DFT results

Q: What does r2SCAN give for Ga-site C at the As core of the vacancy-type Frank partial dislocation in GaAs [F-43m] ((111) stacking fault bounded by a 1/3⟨111⟩ partial running along ⟨110⟩, minimum-energy core found, linear defect density 1 per 16.0 Å) (remark: not checked against measurements)?
A: The ε(+1/0) − E_VBM,bulk at the core is 0.24 eV, the ε(0/-1) − E_VBM,bulk at the core is 0.79 eV and the charge transition level ε(+1/0) in the bulk, relative to the VBM is 0.85 eV.